{"formula": "Ta2NbWB4", "sg": "Amm2", "xc": "r2SCAN meta-GGA", "average Ta Bader charge [e]": 1.25, "average Nb Bader charge [e]": 1.10, "average W Bader charge [e]": 0.53, "average B Bader charge [e]": -1.03}